HfCu4Zn (space group F-43m, cubic)
functional: WC
density of states within about 0.2 eV of the Fermi energy: 0.198 states/eV per atom

ordered Ba0.5Ca0.5SbN (space group P-4m2, tetragonal)
functional: r2SCAN
remark: doubtful
density of states within about 0.2 eV of the Fermi energy: 0.406 states/eV per atom

VPd (space group P4/mmm, tetragonal)
functional: LDA
density of states within about 0.2 eV of the Fermi energy: 0.893 states/eV per atom
average band velocity magnitude at EF: 4.047 10⁵ m/s
Voigt–Reuss–Hill shear modulus: 112.0 GPa
aggregate Young's modulus Y (VRH): 290.8 GPa
C11: 465.9 GPa
C12: 86.90 GPa

Y3N2 (space group R-3m, rhombohedral)
functional: rVV10
density of states within about 0.2 eV of the Fermi energy: 0.654 states/eV per atom